Calculated properties

According to GGA-PBEsol, the (110) facet of VFeGa (I4mm) (6.0 Å thick) has a density of states within about 0.2 eV of the Fermi level of 1.077 states/eV per atom.
According to HSE, substitutional germanium on the thallium site in Li₂AgTlCl₆ (R3) (1 out of 4) has a lattice constant a of 6.560 Å, a lattice constant c of 18.01 Å, a mean distance from the doped site to its 6 nearest neighbours of 2.478 Å and a change in volume per atom of -1.159 %.
At the r²SCAN level, Ir₂Cu₂SO₅ (Cm) shows a formation energy of -0.62 eV per atom.
According to GGA-PBEsol, Co3PdNi (Cmcm) has a density of states within about 0.2 eV of the Fermi level of 0.868 states/eV per atom, a spin polarisation near the Fermi level of -65.58 % and a largest spin moment on one atom of 1.801 μB.
According to r2SCAN-L, YCu₄ (I4/mmm) has a density of states within about 0.2 eV of the Fermi level of 0.440 states/eV per atom.
According to r²SCAN, LaYCu₂O₂Te₂ (P4mm) has a lattice constant a of 4.080 Å and a lattice constant c of 9.395 Å.
According to rVV10, praseodymium oxyiodide (PrOI) (Cmme) has a largest spin moment on one atom of 1.888 μB.
At the TASK level, a neutral vacant nickel site in Mg₂Rh₅NiB₂ (P4/mbm) (cell size N_atoms = 40) shows a density of states within about 0.4 eV of the Fermi level of 0.530 states/eV per atom, a spin polarisation near the Fermi level of -31.99 % and a largest spin moment on one atom of 1.021 μB.
At the r²SCAN level, WSO₂ (P4/mmm) shows a volume of 17.0 Å³ per atom.
At the r²SCAN level, substitutional cadmium on the zinc site (site 5 of 5) in ordered Mg₀.₃₇₅Zn₀.₆₂₅S₀.₈₇₅Se₀.₁₂₅ (P3m1) (1 out of 15) shows a lattice constant a of 3.919 Å, a lattice constant c of 25.60 Å, a mean distance from the doped site to its 4 nearest neighbours of 2.532 Å and a change in volume per atom of 1.063 %.
According to r2SCAN+rVV10, substitutional vanadium on the ruthenium site in B20 ruthenium monosilicide (1 out of 16) has a substitution energy of 0.34 eV.
According to r²SCAN, the (110) surface of ThCl4 (I41/a) (9.1 Å film) has a surface energy of 0.22 J/m².